Simulation summary

1. Cl-covered Si(100) at 3.4 Cl atoms/nm², starting from the clean p(2×2) buckled-dimer surface, reaction 1/2 Cl2(g) → Cl(surface), 1.18 nm² surface cell: RPBE//r2SCAN+rVV10 (remark: r2SCAN+rVV10 missed its lab check on metals) mean ΔE_rxn from zero up to this coverage -2.36 eV, ΔEr averaged over the coverage interval starting at 1.7 nm⁻² and ending at this coverage -2.34 eV
2. hydroxylated rutile SnO2(110), with 4.7 terminal OH and 4.7 bridging OH per nm², after replacing 4.7 OH per nm² by Cl, reaction OH(surface) + HCl(g) → Cl(surface) + H2O(g), 1.29 nm² surface cell: RPBE//r2SCAN+rVV10 (remark: not checked against measurements; sensitive to the slab's thickness) mean ΔE_rxn from zero up to this coverage -0.19 eV, ΔEr averaged over the coverage interval starting at 2.3 nm⁻² and ending at this coverage -0.12 eV
3. Pt(111) surface carrying 7.5 adsorbed hydrogen atoms per nm², with no termination before adsorption, reaction 1/2 H2(g) → H(surface), 0.80 nm² surface cell: rev-vdW-DF2//r2SCAN+rVV10 (remark: r2SCAN+rVV10 missed its lab check; r2SCAN+rVV10's magnetism here may be an artefact) mean ΔE_rxn from zero up to this coverage -0.44 eV, ΔEr averaged over the coverage interval starting at 5.0 nm⁻² and ending at this coverage -0.40 eV
4. surface formed by adsorbing 28.3 H per nm² on clean NiSi(010) (Miller indices in the Pnma cell whose shortest axis is b), reaction H(g) → H(surface), 1.13 nm² surface cell: RPBE//r2SCAN+rVV10 (remark: not checked against measurements; a rebuilt layer, which a real surface needn't reach; the starting surface has a lower form) mean ΔE_rxn from zero up to this coverage -2.25 eV
5. α-cristobalite SiO2(101) surface carrying 4.9 fluorine atoms per nm² that has then adsorbed 2.5 HF per nm², reaction HF(g) → HF(surface, split or whole), 1.63 nm² surface cell: HSE06//r2SCAN+rVV10 (remark: not checked against measurements; a rebuilt layer, which a real surface needn't reach) mean ΔE_rxn from zero up to this coverage -0.33 eV, ΔEr averaged over the coverage interval starting at 1.2 nm⁻² and ending at this coverage -0.34 eV
6. initially adsorbate-free (10-10) face of β-Si3N4 following replacement of nitrogen by oxygen (2 N out and 3 O in per event, 3.0 events/nm²), reaction 2 N(surface) + 3 H2O(g) → 3 O(surface) + 2 NH3(g), 1.32 nm² surface cell: rev-vdW-DF2//r2SCAN+rVV10 (remark: not checked against measurements; a rebuilt layer, which a real surface needn't reach; this coverage is unstable against its neighbours, or a lower structure was missed) mean ΔE_rxn from zero up to this coverage -6.00 eV, ΔEr averaged over the coverage interval starting at 2.3 nm⁻² and ending at this coverage -3.64 eV
7. surface obtained from clean α-MoO3(010) by exchanging 1.5 O/nm² for 2 F apiece, reaction O(surface) + 2 HF(g) → 2 F(surface) + H2O(g), 1.29 nm² surface cell: rev-vdW-DF2//r2SCAN+rVV10 (remark: not checked against measurements; the slab may be too thin) mean ΔE_rxn from zero up to this coverage -0.19 eV, ΔEr averaged over the coverage interval starting at 0.8 nm⁻² and ending at this coverage -0.53 eV
8. Cu(110) surface carrying 16.7 adsorbed chlorine atoms per nm², with no termination before adsorption, reaction HCl(g) → Cl(surface) + 1/2 H2(g), 0.72 nm² surface cell: r2SCAN+rVV10 (remark: this method missed its lab check; a rebuilt layer, which a real surface needn't reach) mean ΔE_rxn from zero up to this coverage -0.78 eV
9. initially bare RuAl(110), after adsorbing 1.0 I per nm², reaction 1/2 I2(g) → I(surface), 1.00 nm² cell: RPBE//r2SCAN+rVV10 (remark: r2SCAN+rVV10 missed its lab check; its electronic state is in doubt; r2SCAN+rVV10's magnetism here may be an artefact) mean ΔE_rxn from zero up to this coverage -1.65 eV
10. HCl-adsorbed a-Al2O3 (2.7 HCl/nm², initially bare surface), reaction HCl(g) → HCl(surface, split or whole), 1.11 nm² surface cell: (RPA+rSE)@PBEsol//r2SCAN+rVV10 (remark: not checked against measurements; a rebuilt layer, which a real surface needn't reach; one patch of a glass that a learned potential made) mean ΔE_rxn from zero up to this coverage -1.86 eV
11. rearranged form of fluorinated rutile TiO2(110), with terminal F and bridging F, after replacing 5.2 O per nm² by 2 F each, reaction O(surface) + F2(g) → 2 F(surface) + 1/2 O2(g), 1.15 nm² surface cell: r2SCAN+rVV10 (remark: not checked against measurements; a rebuilt layer, which a real surface needn't reach; sensitive to the slab's thickness) mean ΔE_rxn from zero up to this coverage -4.13 eV
12. 1L-MoS2 after adsorption of 2.9 Cl/nm², reaction 1/2 Cl2(g) → Cl(surface), 1.40 nm² surface cell: r2SCAN+rVV10 (remark: not checked against measurements; a rebuilt layer, which a real surface needn't reach; this coverage is unstable against its neighbours, or a lower structure was missed) mean ΔE_rxn from zero up to this coverage 0.44 eV
13. rearranged form of amorphous InGaZnO4 with OH, after replacing 5.2 OH per nm² by Br, reaction OH(surface) + 1/2 Br2(g) → Br(surface) + 1/2 O2(g) + 1/2 H2(g), 1.16 nm² cell: rev-vdW-DF2//r2SCAN+rVV10 (remark: not checked against measurements; a rebuilt layer, which a real surface needn't reach; one patch of a glass that a learned potential made) mean ΔE_rxn from zero up to this coverage 1.37 eV
14. 4H-SiC(0001) with 3.1 Cl atoms/nm² in place of OH in an initial monolayer of one OH per surface Si, reaction OH(surface) + 1/2 Cl2(g) → Cl(surface) + 1/2 O2(g) + 1/2 H2(g), 0.98 nm² surface cell: rev-vdW-DF2//r2SCAN+rVV10 (remark: r2SCAN+rVV10 missed its lab check on metals; on the hexagonally stacked one of this polytype's two terraces; the starting surface has a lower form) mean ΔE_rxn from zero up to this coverage 1.96 eV
15. rearranged form of bare monoclinic HfO2(001), after replacing 11.4 O per nm² by S, reaction O(surface) + 1/2 S2(g) → S(surface) + 1/2 O2(g), 1.05 nm² cell: RPBE//r2SCAN+rVV10 (remark: not checked against measurements; a rebuilt layer, which a real surface needn't reach) mean ΔE_rxn from zero up to this coverage 2.10 eV
16. diamond(100) slab with F surface coverage of 19.8 atoms per square nanometre, built from the bare (2×1) surface with symmetric dimers, reaction HF(g) → F(surface) + 1/2 H2(g), 1.01 nm² surface cell: rev-vdW-DF2//r2SCAN+rVV10 (remark: r2SCAN+rVV10 missed its lab check on metals; a rebuilt layer, which a real surface needn't reach; r2SCAN+rVV10's magnetism here may be an artefact; this coverage is unstable against its neighbours, or a lower structure was missed) mean ΔE_rxn from zero up to this coverage -0.23 eV